crystal & symmetry & theory & remark & photon energy at which absorption reaches 1 per μm [eV] \\
\hline
SrNb$_2$WSe$_6$ & P$\bar{6}$, no. 174 & r²SCAN+rVV10 with independent particles and r²SCAN+rVV10's gap, where absorption reaches 1 per μm & by direct transitions alone, 0.18 eV above the indirect gap & 1.33 \\
Ti4Nb2O13 & C2/c & r²SCAN with independent particles and HSE06's gap, where absorption reaches 1 per μm & 0.38 eV above the gap & 4.02 \\
Li$_2$CaTe$_2$ & P$\bar{3}$m1, no. 164 & r²SCAN with independent particles and HSE06's gap, where absorption reaches 1 per μm & by direct transitions alone, 0.76 eV above the indirect gap & 3.95 \\
KAuSnS$_4$ & P$\bar{1}$, no. 2 & r²SCAN+rVV10 with independent particles and HSE06's gap, where absorption reaches 1 per μm & by direct transitions alone, 0.45 eV above the indirect gap & 2.70 \\